{"compound": "cubic AlIn3N4", "space_group": "P-43m", "method": "GW (G0W0 from PBE)", "calculated Eg^dir [eV]": 1.134}
{"compound": "rhombohedral HfO4Zr", "space_group": "R-3m", "system": "at p = 6 GPa", "method": "AM05", "harmonic mean of the directional hole effective masses [m₀]": 0.703}